DFT results

When a neutral Pd monovacancy (VPd) in YRh₂PdGa₄ (space group R-3m, no. 166) (32-atom cell, from the pure elements) is calculated with PET-MAD-S 1.6 (machine-learned potential), the defect formation enthalpy ΔH_f is 0.94 eV.
When a two-dimensional (2D) nanosheet of ordered Zr₀.₇₅Ti₀.₂₅S₂ (space group R-3m, no. 166) (1 layer) is calculated with rVV10, the cleavage energy E_cl is 0.34 J/m².